DFT results

Q: What does GGA-PBEsol give for Nb₂Ni₇ (space group #12)?
A: The density of states within about 0.2 eV of the Fermi energy is 0.762 states/eV per atom.

Q: What does DFT-LDA give for LaCoSb (space group #109)?
A: The density of states within about 0.2 eV of the Fermi energy is 1.038 states/eV per atom.

Task: estimate the r2SCAN meta-GGA result for Mg₂Pd₆B (space group #225) (uniaxial strain ε = +1.5% along [110]).
Answer: density of states within about 0.2 eV of the Fermi energy 0.289 states/eV per atom, elastic strain energy 1.500 meV atom⁻¹ and uniaxial stress (+ tensile, − compressive) 2.174 GPa

Task: estimate the GGA-PBEsol result for B1 titanium carbide (uniaxial strain ε = -1% along [110]).
Answer: density of states within about 0.2 eV of the Fermi energy 0.149 states/eV per atom, elastic strain energy 1.365 meV atom⁻¹, uniaxial stress (+ tensile, − compressive) -4.426 GPa and average Fermi velocity 5.538 10⁵ m/s

Q: What does r2SCAN meta-GGA give for WMo2Pt2 (space group I4mm) (on the lattice of WMo2Co2)?
A: The density of states within about 0.2 eV of the Fermi energy is 0.499 states/eV per atom.

Task: estimate the LAK result for Ta₂WB₆ (space group #166).
Answer: density of states within about 0.2 eV of the Fermi energy 0.337 states/eV per atom

Task: estimate the BLYP result for TaGe (space group #71).
Answer: density of states within about 0.2 eV of the Fermi energy 0.239 states/eV per atom and average Fermi velocity 3.907 10⁵ m/s

Q: What does LAK give for TaV₂Ge₂ (space group #127) (uniaxial strain ε = +2% along [100])?
A: The density of states within about 0.2 eV of the Fermi energy is 0.627 states/eV per atom, the elastic strain energy is -1.872 meV atom⁻¹ and the uniaxial stress (+ tensile, − compressive) is 0.727 GPa.